Calculated properties

bare Cu(111) slab, surface Cu atom (bonded to 9 Cu, and to Br and Sn of the adsorbate; level with the adsorbate-free surface's top heavy atom; one of 2 alike) beside reacted SnBr4 (split into Br2Sn (on Cu) and 2 × Br (on Cu)), surface concentration Γ = 1.14 nm⁻² by PBEsol ΔSCF on r2SCAN+rVV10 geometries (remark: its lab check passed, but had no case like this; other products may be lower) => Cu 2p3/2 BE (vs. EF, one-point calibration to experiment) 932.78 eV, Cu 2p3/2 binding energy shift relative to the substrate peak -0.03 eV
4H-silicon carbide, interstitial arsenic atom by DFT-r2SCAN (remark: the spin is unsure; a lower state may be missing; the guest may have taken a host atom's site; this charge state isn't settled) => on-site magnetic moment of As in the +2 charge state, integrated over the PAW sphere 0.00 μB, on-site magnetic moment of As in the 0 charge state, integrated over the PAW sphere 0.01 μB
(0001) surface of wurtzite CoO bearing 5.7 bridging OH groups per square nanometre, representing cobalt native oxide, (dimethylamino)trimethylsilane adsorbed, 1.40 nm² supercell by transition-state theory on optB88-vdW//r2SCAN+rVV10 (remark: not checked against measurements; this method nearly closes the oxide's gap) => Arrhenius desorption activation energy of the intact molecule at 250 °C 0.78 eV, log10 of the rate coefficient for molecular desorption in s⁻¹ at 150 °C 8.3, log10 of the rate coefficient for molecular desorption in s⁻¹ at 250 °C 10.1, log10 of the rate coefficient for molecular desorption in s⁻¹ at 350 °C 11.3, log10 of the rate coefficient for molecular desorption in s⁻¹ at 450 °C 12.1
Al-doped polar orthorhombic HfO2 (Pca2₁) with Al on 12.5% of cation sites and charge-compensating vacancies on 3.12% of O sites, (111) layer strained biaxially by -2%, random alloy modelled by a single Hf28Al4O62 SQS, no domain walls, long axis as 1 and polarization direction as 3, fluorite taken as the nonpolar reference by r2SCAN+rVV10 (remark: not checked against measurements; a more distorted form of the stress-free polar phase is lower) => piezoelectric coefficient e33 -3.15 C/m2, piezoelectric coefficient e31 -2.66 C/m2, piezoelectric coefficient e32 -2.32 C/m2, piezoelectric coefficient e15 -0.10 C/m2, piezoelectric coefficient e24 0.61 C/m2
amorphous multicomponent oxide with In, Ga and Zn cations in a mole ratio of 10:1:1, In atom (bonded to 5 O and 1 H; to 5 O without the defect; 1.99 Å from the defect) at an O vacancy holding one H (charge -1; as H on metal; the missing O was bonded to 4 In; nearest metals In at 2.2 Å, In at 2.4 Å, In at 2.5 Å, In at 2.6 Å and In at 2.6 Å) by DFT-r2SCAN (remark: such values missed their lab check, which had only other elements; a learned potential made the glass; it may ionize in a larger cell; metals trap two of the electrons, and in HSE06 such forms are almost never as stable as charge +1; the sign means little, as η is near 1) => ¹¹⁵In C_Q -153 MHz, electric-field-gradient (EFG) asymmetry η 0.90
reaction acac* → CH3C(O)CHC(CH2)O* + H* on Si-terminated CoSi2(111), acac: acetylacetonate by RPBE//rev-vdW-DF2 => activation barrier relative to the adsorbed reactant 0.81 eV
O-vacancy defect near the interface between Si4O5N2 and Si(001), 1.9 Å into the amorphous Si4O5N2 from interface 1, total charge 0, reaction: among the atoms of Si-Si + H2O, a step that breaks Si-Si and O-H and forms Si-H and Si-H by r2SCAN + harmonic transition-state theory (remark: one path at one site in one model; a more direct path may be much lower; only H's modes are counted; no tunnelling; not checked against measurements) => hydrogen/deuterium rate ratio of the forward reaction at 125 °C 4.6, hydrogen/deuterium rate ratio of the forward reaction at 400 °C 2.6, KIE (kH/kD) of the reverse reaction at 125 °C 2.1, KIE (kH/kD) of the reverse reaction at 400 °C 1.7
gas-phase dissociative ionization e⁻ + ZnCl(NMe2) → ZnCl⁺ + NMe2 + 2 e⁻ by r2SCAN-D4//ωB97X-D3(BJ) (remark: not checked against measurements) => thermochemical reaction threshold ΔE(0 K) 11.74 eV